ordered Hf0.75Ti0.25NiSi (P-43m) was studied in PBEsol, where its extraordinary minus ordinary refractive index equals 0.000.

NaAu3TiTe4 (P-43m) was studied in PBEsol, where its extraordinary minus ordinary refractive index equals 0.000.

Within PBEsol, Au3TaSe4 (P-43m) is found to have an extraordinary minus ordinary refractive index of 0.000.